Calculated properties

silicon tetrachloride (SiCl4) in P2_1/c, No. 14 by r2SCAN+D4 → formation energy -1.49 eV per atom
FeNbMoO7 in R3, No. 146 by DFT (r2SCAN) → formation energy -2.22 eV per atom